First-principles data

formula  case  method  remark  quadrupole coupling C_Q of ¹⁷O [MHz]
amorphous InGaZnO4 (cooled at 270 K/ps)  O atom (bonded to 1 In, 1 Ga and 1 Zn; 4.00 Å from the defect) at interstitial H (charge -1; as a hydroxyl; nearest metals Zn at 2.5 Å, In at 2.7 Å, Ga at 2.9 Å, In at 3.0 Å and In at 3.0 Å)  LAK on r2SCAN geometries  such values missed their lab check; a learned potential made the glass; it may ionize in a larger cell; metals trap two of the electrons, and in HSE06 such forms are almost never as stable as charge +1  5.04